Calculated properties

Formula & Space group & Case & Method & Remark & Result \\
\hline
CHF$_3$ on hydroxylated wurtzite-phase ZnO(0001) carrying 5.6 μ-OH groups per nm² & - & molecularly adsorbed at 0.92 per nm² & HSE06-D3//r²SCAN+rVV10 & not checked against measurements; the slab has an unscreened polarization field; a bond of the surface opens & adsorption energy (negative if bound) -0.34 eV \\
a-GaZnO (Ga:Zn = 2:1) & - & O atom (bonded to 2 Ga and 2 Zn; to 2 Ga and 1 Zn without the defect; 3.05 Å from the defect) at interstitial H (charge -1; as a hydroxyl; nearest metals Ga at 2.5 Å, Ga at 2.5 Å, Ga at 2.6 Å, Ga at 3.0 Å and Ga at 3.1 Å) & HSE06 on r²SCAN geometries & such values missed their lab check; a learned potential made the glass; metals trap two of the electrons; includes a lasting rearrangement of the glass & C_Q(¹⁷O) 3.47 MHz \\
3C-silicon carbide & F-43m, No. 216 & $\mathrm{Ni_{Si}}$ defect, 3C polytype, charge 0, spin 1, about Cs symmetry, nucleus: Ni with 4 C at 1.95 to 1.96 Å, part of the defect and with the most spin & PBEsol on HSE06 geometries & transition-metal guests' couplings missed their lab check; much of the isotropic part may be the PAW potential's error; the orbital term is left out, and may be large & A$_{iso}$(⁶¹Ni) 18.3 MHz \\
N vacancy with added H near the SiO$_2$/GaN(1-100) interface & - & depth in GaN = 0.5 Å, relative to interface 1 & TASK & one site in one model; the passivant doesn't stay bonded at the defect; includes a wider rearrangement of the stack; the same calculation in HSE06 missed its lab check & thermodynamic charge-state transition energy (-1/-2) from the valence band top of GaN 3.03 eV \\
interstitial O near the interface of orthorhombic Hf0.5Zr0.5O2(100) on amorphous Al2O3 & - & 0.6 Å into the orthorhombic Hf0.5Zr0.5O2 from interface 1, bonded to 1 Hf + 1 O + 1 Zr at charge 0, bonded to 2 Al + 1 Hf + 1 Zr at charge -2 & DFT-HSE06 & one site in one model; the defect moves or rebonds away from this site; its depth differs with its charge & net spin polarization N↑ − N↓ in charge state -2 0.00 Bohr magnetons; closest-neighbor bond length of the O atom, to Al, charge state -2 1.999 Å; intrinsic atomic orbital (IAO) partial charge of O in charge state -2 -0.85 e \\
free-standing rutile (P42/mnm) TiO$_2$(110) slab with 6 cation layers & - & 2×1 cell, bare, 1 Hf_Ti per 38 Å² cell, dopants in the middle layers & LDA on r²SCAN+rVV10 geometries & not checked against measurements & solution energy (taking up monoclinic HfO2 and giving off rutile TiO2) 0.514 eV per Hf; vacuum-level step change abs(ΔE$_{vac}$(doped) − ΔE$_{vac}$(undoped)) 0.21 eV \\
InAl$_3$P$_4$ & P-43m, No. 215 & $\mathrm{Sc_{In}}$ defect, atomically ordered alloy & DD-RSH-CAM & - & only stable charge state q 0.00 e \\
H-passivated Ge(111) surface with one H bonded to each top-layer Ge & - & band of the bend of GeH bonded to three Ge (10 modes per cell) at the reacting site before the step Ge-H* + SiMe3(NMe2) → Ge-SiMe3* + HNMe2, supercell cross-section 1.2 nm² & DFT-PBEsol & not checked against measurements & out-of-plane IR intensity per cell 0.0 km/mol \\
β-silicon nitride & - & $\mathrm{Fe_{i}}$ defect, most stable geometry for each charge state & DFT-HSE06 & the supercell may bias an open shell's anisotropy; not checked against measurements & thermodynamic transition level ε(+1/0) relative to the valence band maximum at a hydrostatic volumetric strain of -1.5% 4.688 eV; thermodynamic transition level ε(+1/0) relative to the valence band maximum at a hydrostatic volumetric strain of +1.5% 4.708 eV; ε(+1/0) − E$_{VBM}$ at -2% biaxial (001) strain 4.534 eV; ε(+1/0) − E$_{VBM}$ at +2% biaxial (001) strain 4.810 eV; ε(+1/0) − E$_{VBM}$ for the lowest-energy orientation under [100] uniaxial stress at -1% strain 4.670 eV; ε(+1/0) − E$_{VBM}$ for the lowest-energy orientation under [100] uniaxial stress at +1% strain 4.712 eV \\
additional silver atom in the amorphous Ir$_{45}$Ta$_{55}$ matrix & - & relaxed from the largest voids, site-averaged & DFT-r2SCAN & not checked against measurements; a learned potential made the glass; other atoms move most in some hops & solution energy at the saddle point of the lowest-barrier hop, relative to bulk Ag 3.55 eV \\
wurtzite AlN with Mg on 8.33% of the cation sites and Hf on 8.33% of the cation sites & - & (0001) film at +3% biaxial strain, one quasi-random Al40Mg4Hf4N48 cell, uniform polarization reversal through the layered hexagonal structure & DFT-r2SCAN & not checked against measurements & ΔE$_{sw}$ (switching barrier) 141.6 meV per formula unit; energy difference between the reversed and initial states at fixed dopant positions 0.5 meV per formula unit; ferroelectric polarization P$_s$ along c, half of the total reversal 2P_s 107.7 μC/cm² \\
amorphous In-Ga-Zn-O (In:Ga:Zn = 2:1:3) & - & Ga atom (neighbours O at 1.83, 1.93 and 1.93 Å; H at 1.59 Å; nearest metal Zn at 2.80 Å; 1.59 Å from the defect) at an O vacancy holding one H (charge -1; as H on metal; the missing O was bonded to 2 In and 1 Ga; nearest metals Ga at 2.0 Å, In at 2.4 Å, In at 2.4 Å, Zn at 3.1 Å and Ga at 3.1 Å) & HSE06 ΔSCF on r²SCAN geometries & not checked against measurements; a learned potential made the glass; it may ionize in a larger cell; metals trap two of the electrons, and in HSE06 such forms are almost never as stable as charge +1; includes a lasting rearrangement of the glass; without the cell's charged background, about 0.2 eV higher per unit of positive charge & Ga 2p chemical shift in binding energy, referenced to the average of all Ga sites in the defect-free film -0.25 eV \\
SiH$_2$Cl$_2$* → SiH$_2$Cl* + Cl* step on a CoSi(100) slab with Co/Si termination and 1.3 iPr-amd per nm² already adsorbed & - & 1.56 nm² cell, iPr-amd: N,N'-diisopropylacetamidinate & harmonic transition-state theory on rev-vdW-DF2 & this method missed its lab check on clean surfaces' barriers; it may split as it lands; the barrier may be too high, as the path starts above the reactants' lowest state & log10 k$_{fwd}$ (s⁻¹) at 200 °C 6.8; log10 k$_{fwd}$ (s⁻¹) at 300 °C 7.8; log10 k$_{fwd}$ (s⁻¹) at 400 °C 8.6 \\
a-InGaO (In:Ga = 1:5) & - & O atom (bonded to 3 Ga; 3.90 Å from the defect) at interstitial H (charge +1; as a hydroxyl; nearest metals Ga at 2.5 Å, Ga at 2.6 Å, In at 2.7 Å, Ga at 3.2 Å and Ga at 3.4 Å) & DFT-r2SCAN & not checked against measurements; a learned potential made the glass; includes a lasting rearrangement of the glass; without the cell's charged background, about 0.2 eV higher per unit of positive charge; with the core hole its sign may differ & initial-state O 1s binding energy relative to the average for oxygen in the defect-free film -0.53 eV; initial-state O 1s core-level binding energy shift relative to the same atom in the defect-free structure 0.01 eV \\
LaAlO$_3$ glass & - & reaction La-O + H2 → La-H + H-O of one molecule with one La-O bond, via the lowest-energy TS located among the bonds studied & rev-vdW-DF2 on r²SCAN+rVV10 geometries & barely checked against measurements; a learned potential made the glass; probably about 0.2 eV too low, to judge by coupled cluster on molecules; the search is unsure in glasses with a metal; the attacked bond doesn't fully break & E$_{TS}$ − E(lowest state of the molecule beside the bond) 0.33 eV \\
monoclinic hafnium oxide & P2$_1$/c, No. 14 & nearest-neighbor $\mathrm{Ti_{Hf}}$–$\mathrm{Li_{i}}$ pair, charge state +1 & DFT-r2SCAN & such values missed their lab check & initial-state shift in O 1s core-electron binding energy (ΔCEBE) from its perfect-crystal value, for a single atom 1.6 Å from the defect center 0.58 eV; initial-state ΔE$_B$(O 1s), defective minus perfect crystal, for a single atom 1.7 Å from the defect centre (lower signed value of 2 site types there) 0.20 eV; O 1s BE shift vs. defect-free bulk in the initial-state approximation (single atom 1.7 Å from the defect centre, higher-valued of 2 environments at this distance) 0.46 eV; initial-state shift in O 1s core-electron binding energy (ΔCEBE) from its perfect-crystal value, for a single atom 2.4 Å from the defect center -0.09 eV; initial-state O 1s core-level shift (CLS, binding-energy scale) from the perfect lattice for one atom in the shell 2.8 Å from the defect center, ranked 3rd of the shell's 3 site classes by decreasing value 0.30 eV; O 1s BE shift vs. defect-free bulk in the initial-state approximation (single atom 2.8 Å from the defect centre, 2nd highest in value of 3 environments at this distance) 0.38 eV \\
gaseous Mo(EtCp)2 & - & - & PW6B95-D3(BJ)//ωB97X-D3(BJ) & the singlet is spin-contaminated, so the true gap may be twice this & singlet–triplet energy difference (singlet minus triplet) 28.2 kJ/mol \\
amorphous In-Ga-Zn-O (In:Ga:Zn = 1:3:2) & - & O atom (bonded to 1 Ga and 3 Zn; 2.88 Å from the defect) at an O vacancy with one H 2.6 Å away (charge -1; as H on metal; the missing O was bonded to 1 Ga and 3 Zn; the metals nearest to the vacant site are Ga at 1.5 Å, Zn at 1.7 Å, Zn at 1.8 Å, Zn at 3.0 Å and Ga at 3.3 Å) & DFT-r2SCAN & not checked against measurements; a learned potential made the glass; metals trap two of the electrons, and in HSE06 such forms are almost never as stable as charge +1; without the cell's charged background, about 0.2 eV higher per unit of positive charge; with the core hole its sign may differ & initial-state O 1s binding energy relative to the average for oxygen in the defect-free film 0.37 eV; initial-state O 1s core-level binding energy shift relative to the same atom in the defect-free structure 0.01 eV \\
gas-phase protolysis TaH3Cp2 + HCl → TaH3CpCl + CpH & - & - & PBE0-D3(BJ)//ωB97X-D3(BJ) & the same calculation in ωB97M-V missed its lab check on transition metals' reaction enthalpies & enthalpy change from reactants to products at 298 K 70.8 kJ/mol \\
CO adsorbed on Al/Rh-terminated RhAl(110) precovered with 4.0 Al(CH3) per nm² & - & 1.01 nm² cell & RPBE//rev-vdW-DF2 & the same calculation in rev-vdW-DF2 missed its lab check on clean surfaces & adsorption energy E$_{ads}$ (negative = bound) -1.47 eV; change in adsorption energy relative to the clean surface (positive = weaker binding) 0.05 eV \\
Si-Si bond oxidation of SiH(OSiH$_3$)$_2$-SiH$_3$ (cluster model of silicon's native oxide) by H$_2$O$_2$ with HF in aqueous solution & - & one-step oxidation by 1 molar preassociated etchant with 3 added explicit waters & LC-ωPBE-D3(BJ)/SMD//B3LYP-D4 & this method missed its lab check & Gibbs energy change ΔG for forming the prereaction complex from the separated reactants at 25 °C 33.3 kJ/mol; ΔG‡ relative to separated reactants for 2 Si-O bonds forming, Si-Si bond breaking, O-O bond breaking and 4 H transfers, 25 °C 126.9 kJ/mol; relative Gibbs energy of the post-reaction complex (25 °C, separated reactants as zero) -516.9 kJ/mol \\
ruthenium monosilicide & Pm-3m, No. 221 & $\mathrm{Au_{i}}$ defect & RPBE on r²SCAN geometries & not checked against measurements; it pushes an atom of Si off its site & solution energy of Au relative to bulk Au 7.85 eV \\
Si$_{0.5}$Ge$_{0.5}$ grown pseudomorphically on Si(001) & - & Si atom (bonded to 2 Si at 2.34 to 2.35 Å and 2 Ge at 2.38 to 2.44 Å; 3.9 Å from the defect's centre; 4.9 Å into the Si0.5Ge0.5 from the interface) at a Si vacancy (charge -2; 7.7 Å into the Si0.5Ge0.5 from the interface) in a stack & HSE06 ΔSCF & atoms' shifts narrowly missed their lab check; one small model of the interface; not converged with the cell's size; the frozen core made Si's shifts 12% too large in test molecules & Si 2p core-level shift relative to the mean binding energy inside defect-free Si$_{0.5}$Ge$_{0.5}$ -0.74 eV \\
Mo5Si3 & I4/mcm & W5Si3-type structure, in tension along [110], other stresses relaxed & DFT-PBEsol & past the first instability in r2SCAN & true stress σ at a tensile strain of 27.5% 26.9 GPa \\
gaseous GeN & - & name: germanium mononitride & G0W0@ωB97X-D3(BJ)//ωB97X-D3(BJ) & not checked against measurements & BE of occupied level 1 (levels counted from the highest, degeneracies grouped) 9.6 eV; BE of occupied level 2 (levels counted from the highest, degeneracies grouped) 9.8 eV; BE of occupied level 3 (levels counted from the highest, degeneracies grouped) 10.3 eV; BE of occupied level 4 (levels counted from the highest, degeneracies grouped) 11.4 eV; BE of occupied level 5 (levels counted from the highest, degeneracies grouped) 14.6 eV; BE of occupied level 6 (levels counted from the highest, degeneracies grouped) 15.0 eV \\
clean Si(001)-2×1 & - & reaction BH3(g) → BH2* + H* (dissociative adsorption) at neighbouring atoms of two dimers in one row (bare Si and bare Si), 2.36 nm² cell & rev-vdW-DF2//r²SCAN+rVV10 & r2SCAN+rVV10 missed its lab check on barriers; a higher saddle may lie on the way; the path was followed in a higher electronic state; the saddle covers only a later part of the step; the saddle covers only part of the step & backward reaction barrier 0.41 eV \\
a-InGaO (In:Ga = 2:1) & - & Ga atom (bonded to 5 O; 2.84 Å from the defect) at interstitial H (charge +1; as a hydroxyl; nearest metals Ga at 2.2 Å, Ga at 2.5 Å, In at 2.7 Å, In at 2.8 Å and Ga at 2.8 Å) & HSE06 on r²SCAN geometries & such values missed their lab check; a learned potential made the glass & ⁷¹Ga quadrupole coupling constant (C_Q) -25.1 MHz \\
hexagonal lanthanum oxide & P-3m1, No. 164 & $\mathrm{Ni_{La}}$ defect, charge +1, spin 2, about Cs symmetry, nucleus: Ni with 4 O at 1.86 to 1.93 Å, part of the defect and with the most spin & DD-PBE0 on HSE06 geometries & transition-metal guests' couplings missed their lab check; a lower, rearranged state exists; much of the isotropic part may be the PAW potential's error; the orbital term is left out, and may be large & A$_{iso}$(⁶¹Ni) 43.4 MHz \\
wurtzite aluminum nitride & P6$_3$mc, No. 186 & nearest-neighbor $\mathrm{C_{N}}$–$\mathrm{Ga_{Al}}$ pair, charge -1, atom: Ga with 1 C at 1.92 Å and 3 N at 1.98 to 1.99 Å, part of the defect & r²SCAN ΔSCF & such values missed their lab check, which had only other elements & Ga 2p core-level shift with respect to Ga_Al in the 0 charge state -1.14 eV; Ga 2p initial-state CLS vs. Ga_Al (q = 0) -0.99 eV; final-state screening term in ΔE$_B$(Ga 2p) relative to Ga_Al(q = 0) -0.15 eV \\
1T-HfS$_2$-monolayer-supported Mg3 cluster & - & before reaction with the surface & DFT-PBEsol & the same calculation in r2SCAN+rVV10 missed its lab check & heaped or upright minus flat-lying energy difference 0.17 eV \\
boron nitride & F-43m, No. 216 & nearest-neighbor $\mathrm{Be_{B}}$–$\mathrm{O_{N}}$ pair, most stable geometry for each charge state & DFT-r2SCAN & not checked against measurements & relaxation volume ΔV$_{rel}$ of the 0 charge state 2.3 Å3; formation energy sensitivity to equibiaxial tensile strain in the (001) plane for the defect with charge 0, ∂E$_{form}$/∂ε -88 meV/%; strain sensitivity of the defect formation energy under [110] uniaxial tensile stress, signed minimum over orientations (q = 0) -51 meV/%; highest slope of formation energy vs. tensile strain among defect orientations, uniaxial stress along [110], charge 0 -39 meV/% \\
wurtzite GaN & P63mc & F on N's site next to S on N's site, net spin 0 μB at charge +3 and 1 μB at charge +2, in a metastable form at charge +3 & DFT-HSE06 & one charge is never the lowest (negative U); the pair isn't bound at some charges; one vibration describes it poorly; from an extrapolated curve; such barriers missed their lab check, and real ones can be far lower & ΔE$_b$ for electron capture, q = +3 (classical, from potential energy curves along the configuration coordinate) 0.00 eV; Marcus electron-capture barrier, q = +3 0.01 eV; Marcus-theory energy barrier to hole capture, initial charge +2 0.12 eV \\